PBEsol + non-self-consistent spin-orbit coupling on rescaled r²SCAN geometries gives a freestanding (101̄0) thin film (t = 1.91 nm) of Re (#194) (16 atomic layers, both surfaces Re-terminated and cleaved 0.80 Å above the next layer, T = 300 K, transport along [12̄10]) (remark: not checked against measurements) a width-normalized ballistic conductance at ΔEF = -0.2 eV of 23.4 G₀/nm, a width-normalized ballistic conductance at ΔEF = -0.1 eV of 21.7 G₀/nm, a width-normalized ballistic conductance at ΔEF = +0.1 eV of 22.1 G₀/nm and a width-normalized ballistic conductance at ΔEF = +0.2 eV of 22.1 G₀/nm.
PBEsol + Kubo-Greenwood predicts that amorphous W54N36O10 (melt-quenched, atoms at rest) (remark: the same calculation in r2SCAN missed its lab check on glasses; a learned potential made the glass) has a residual electrical resistivity of 263 μΩ-cm.
binary-encounter-Bethe (BEB) theory on G0W0 levels//ωB97X-D3(BJ) gives gaseous Cr(PF3)2 (name: bis(trifluorophosphine)chromium) (remark: not checked against measurements) a Maxwellian electron-impact ionization rate coefficient at Te = 2 eV of 9e-16 m³/s, a Maxwellian electron-impact ionization rate coefficient at Te = 3 eV of 4.5e-15 m³/s, a Maxwellian electron-impact ionization rate coefficient at Te = 5 eV of 2.2e-14 m³/s and a Maxwellian electron-impact ionization rate coefficient at Te = 10 eV of 1e-13 m³/s.
binary-encounter-Bethe (BEB) theory on G0W0 levels//ωB97X-D3(BJ) gives gaseous GaH2I (name: dihydridoiodogallium) (remark: this method missed its lab check) a maximum total electron ionization cross section σ_max of 9.58 Å².
PBEsol on HSE06 geometries predicts that the B-N pair (B_Al–Nᵢ) in wurtzite AlN (#186) (charge 0, spin 1/2, about Cs symmetry, nucleus: N with 1 N at 1.36 Å and 3 Al at 1.88 to 1.94 Å, 1.36 Å from the atom with the most spin) has an isotropic hyperfine parameter A_iso of ¹⁴N of 2.08 MHz, a ¹⁴N dipolar HFCC A_dip (A∥ = A_iso + 2A_dip) of 12.9 MHz, an e²Qq/h (¹⁴N) of -3.40 MHz and a spin density integrated over the atom's Voronoi cell of 0.242 electrons.
HSE06-D3(BJ)//r²SCAN+rVV10 gives the etch step HBr(g) → Br (on 1 Cu) + H (on 1 O), with the surface's Cu-Cu formed, and Cu-Cu parted (HBr splitting its H-Br bond, starting over Cu and O) on clean (111) facet of Cu₂O (1.24 nm² supercell) (remark: not checked against measurements; the surface is metastable, as it has a lower form) a relative energy of the product (separated reactants = 0) of -2.31 eV.
r2SCAN gives a zinc divacancy (V_Zn–V_Zn) in cubic ZnSe (ground-state configuration in each charge state) (remark: the pair may not be bound; not checked against measurements) an Ω_rel for q = -3 with EF at the valence-band maximum of -21.2 Å3, a relaxation volume in charge state -3 with the Fermi level at the conduction band minimum of -52.7 Å3, a lower bound over defect orientations of the formation energy change per unit tensile biaxial strain in the (001) plane, charge -3, Fermi level at VBM of 64 meV/%, a maximum dE_f/dε over defect orientations for biaxial tensile strain in the (001) plane, q = -3, EF at the VBM of 85 meV/%, a strain sensitivity of the defect formation energy under [110] uniaxial tensile stress, signed minimum over orientations (q = -3, Fermi level at VBM) of 23 meV/% and a strain coefficient of the formation energy (tension positive) for uniaxial loading along [110] with free lateral relaxation, most positive over orientations, charge -3, Fermi level at EV of 63 meV/%.
LDA on r²SCAN+rVV10 geometries gives a free-standing (001) film of 6 cation layers cut from monoclinic (P21/c) ZrO2 (2×1 cell, bare, doped with 1 Y for Zr and 1 interstitial H per 54 Å² cell, dopants in the second cation layer) (remark: not checked against measurements) a ΔE_sol for host + bixbyite Y₂O₃ + H₂O → doped host + monoclinic ZrO₂ of -1.002 eV per Y and a vacuum-level step change ΔΔE_vac (doped minus undoped, dopant side minus opposite side) of -0.27 eV.
PBEsol on HSE06 geometries predicts that the C-P pair (C_P–P_In) in zinc-blende InP (#216) (charge 0, spin 1/2, about Cs symmetry, nucleus: In with 1 C at 2.32 Å and 3 P at 2.58 to 2.61 Å, 5.98 Å from the atom with the most spin) has a spin density integrated over the atom's Voronoi cell of 0.025 electrons.
PBEsol ΔSCF on r²SCAN+rVV10 geometries gives a surface O atom (bonded to 2 Ga, and to Ga of the adsorbate; 1.8 Å below the adsorbate-free surface's top heavy atom) beside the adsorbed product of the step O-GaEt2* + H2O → O-GaEt(OH)* + C2H6 (earlier: GaEt3 binds at O-H and loses Et as C2H6) on hydroxyl-terminated beta-Ga₂O₃ (010) surface carrying 5.8 OH/nm² at terminal sites and 5.8 OH/nm² at bridging sites (coverage = 0.73/nm2) (remark: its lab check passed, but had no case like this; the product may have lower forms) an O 1s BE (vs. E_vac of the adsorbate-free surface, one-point calibration to experiment) of 536.09 eV and an O 1s BE shift from the substrate signal of 0.32 eV.
ωB97X-D3(BJ) predicts that the product complex of the gas-phase abstraction Rh(MeCp)(chd) + O → Rh(cyclo[CH2CHCHCHCHCH])(MeCp) + OH (triplet; chd: 1,3-cyclohexadiene) has a r(C–H) of the scissile bond of 3.69 Å, a C-H MBO (bond broken on reaction) of 0.00, a d(O–H) for the bond formed by the reaction of 0.96 Å and a Mayer bond order of the O–H bond formed in the reaction of 0.96.
PBEsol predicts that a 3-atom Cu cluster on θ-TaN(0001) terminated by one monolayer of NH in the next N positions (most favorable lying-down configuration) (remark: an idealized termination) has a shortest distance to a surface N atom of 1.93 Å, a qB(cluster) of 1.27 e and an adhesion energy of the cluster to the support, without cluster relaxation energy (positive = attractive) of 2.23 eV.
RPBE ΔSCF on r²SCAN+rVV10 geometries gives a C atom (bonded to H, 2 C and Hf, and to Mo of the surface) of intact adsorbed Hf(MeCp)2Me(OMe) on Mo(110) (clean surface) (coverage = 0.65/nm2) (remark: not checked against measurements; partly dissociated, with a bond stretched by over 18%; at best metastable, as a reacted form is lower) a core-level C 1s binding-energy shift (relative to C bonded to H, 2 C and Hf in gaseous Hf(MeCp)2Me(OMe), a mean over 4 such atoms, after adding the adsorbate-free surface's work function) of -0.51 eV.
RPBE + transition-state theory with a kT/h prefactor gives an N dangling bond (backed by two Si) near the interface of Si3N4 on Si(001) (1.6 Å into the amorphous Si3N4 from interface 1, total charge 0, reaction: N-H → bare N + H in a nearby bond) (remark: one path at one site in one model; the bonds that change differ from those named; the products have a lower arrangement; not checked against measurements) a log10(k_reverse [s⁻¹]) at 125 °C, incl. ZPE of 7.1 and a log10(k_reverse [s⁻¹]) at 400 °C, incl. ZPE of 9.7.
HSE06 on r²SCAN geometries gives an O atom (bonded to 3 In and 1 Ga; 3.21 Å from the defect) at an O vacancy (charge 0; the missing O was bonded to 2 In and 2 Ga; nearest metals In at 1.7 Å, Ga at 1.7 Å, In at 2.1 Å, Ga at 2.9 Å and Ga at 3.6 Å) in amorphous indium gallium oxide with an atomic In:Ga ratio of 2:1 (remark: such values missed their lab check; a learned potential made the glass; includes a lasting rearrangement of the glass) a ¹⁷O quadrupole coupling constant (C_Q) of 3.01 MHz.
r²SCAN+rVV10//rev-vdW-DF2 gives SiBr₃N(CH₃)₂* → SiBr₂N(CH₃)₂* + Br* on the Sc/Si-terminated ScSi(010) surface (lattice constants c < a < b) (remark: the same calculation in rev-vdW-DF2 missed its lab check; it probably has a faster way to split; no saddle, as the path falls straight to the products; a reactant or product has no intact minimum; further bonds break past the saddle) an E_max of the proposed path vs. gas-phase reactant of -1.43 eV.